We ran DD-RSH-CAM on Nb on the Al site in Ga3AlP4 (P-43m) (an ordered alloy) and found that its nearest-neighbour distance dNN of Nb (neighbour: P), charge +2 is 2.39 Å, its magnitude of the Nb displacement from its lattice site for defect charge +2 is 0.02 Å, its nearest-neighbour distance dNN of Nb (neighbour: P), charge +1 is 2.41 Å, its magnitude of the Nb displacement from its lattice site for defect charge +1 is 0.02 Å, its nearest-neighbour distance dNN of Nb (neighbour: P), charge 0 is 2.44 Å and its magnitude of the Nb displacement from its lattice site for defect charge 0 is 0.01 Å.